DFT results

In5CuLa6 [Cmmm, #65]; r2SCAN meta-GGA; average Bader volume of La 26.2 Å^3; average Bader volume of Cu 26.9 Å^3; average Bader volume of In 35.6 Å^3